amorphous HfO2 with 6.7 OH per 100 Å² of surface, reaction OH* + OctSH → C8H17S* + H2O (OctSH = 1-octanethiol), 2.39 nm² supercell by r2SCAN+rVV10 (remark: one patch of a glass that a learned potential made) => Bader charge of the reacting Hf atom at the transition state 2.70 e, Bader charge of the reacting O atom at the transition state -1.23 e, Bader charge of the reacting S atom at the transition state -0.50 e, Bader charge of the reacting H atom at the transition state 0.40 e
bare Mo(110), reaction HfCp2Me2 → HfC6H8* + C5H5* + CH3* (in which further bonds part too; HfCp2Me2 = bis(cyclopentadienyl)dimethylhafnium), 1.12 nm² cell by r2SCAN+rVV10 (remark: other bonds change too; the saddle covers only part of the step) => Bader charge of the reacting Hf atom at the transition state 1.77 e
Ru(0001) (clean surface), reaction HfCl4 → HfCl3* + Cl* at a full inhibitor layer of 1,3-diisopropylimidazol-2-ylidene (bound by IiPr → C9H15N2* + ½ H2; 1.9 per nm²), less one molecule per cell,, 1.57 nm² supercell by r2SCAN+rVV10 => Bader charge of the reacting Hf atom at the transition state 2.06 e, Bader charge of the reacting Cl atom at the transition state -0.54 e
bare Rh(111), reaction HfCl4 → HfCl3* + Cl* at a full inhibitor layer of (dimethylamino)trimethylsilane (bound by SiMe3(NMe2) → SiC5H14N* + ½ H2; 2.0 per nm²), less one molecule per cell,, 0.99 nm² cell by r2SCAN+rVV10 (remark: r2SCAN+rVV10's magnetism here may be an artefact) => Bader charge of the reacting Hf atom at the transition state 2.16 e, Bader charge of the reacting Cl atom at the transition state -0.49 e
Cu(111) (clean surface), reaction HfCl4 → HfCl3* + Cl* at a full inhibitor layer of isopropanol (bound by iPrOH → C3H7O* + ½ H2; 3.4 per nm²), 1.48 nm² supercell by r2SCAN+rVV10 (remark: includes a rearrangement of the surface; the inhibitors move aside, over an unknown barrier) => Bader charge of the reacting Hf atom at the transition state 2.37 e, Bader charge of the reacting Cl atom at the transition state -0.59 e
amorphous Si3N4 surface with 4.3 NH2 nm⁻² and 4.3 NH nm⁻², reaction N-H* + Hf(NMe2)4 → N-Hf(NMe2)3* + HNMe2 (Hf(NMe2)4 = tetrakis(dimethylamido)hafnium) at a full inhibitor layer of pinacolborane (bound by HBpin + H* → BC6H12O2* + H2; 1.7 per nm²), 1.16 nm² supercell by r2SCAN+rVV10 (remark: one patch of a glass that a learned potential made; the slab has a lower form) => Bader charge of the reacting Hf atom at the transition state 2.49 e